DFT results

TaSi4C5 in P3m1
functional: DFT-LDA
electronic DOS in a window of about ±0.2 eV centered on the Fermi energy: 0.296 states/eV per atom

CsNaNiF₆ in F-43m, cubic
functional: HSE
calculated energy band gap: 4.09 eV

Co₃Pt₂Cu₃ in P4mm, tetragonal
functional: PET-OMat-S (machine-learned potential)
volume per atom: 12.6 Å³ per atom

Na₃Ag₂ in P4/mmm, tetragonal, under 2 GPa
functional: GGA-PBEsol
lattice parameter along the a axis: 3.627 Å
c lattice constant: 16.62 Å
mass per unit volume: 4.323 g/cm3
mean nearest-neighbor separation: 3.017 Å
minimum first-shell coordination distance d_min of Ag: 2.946 Å
largest Ag–ligand distance in the first coordination shell: 3.041 Å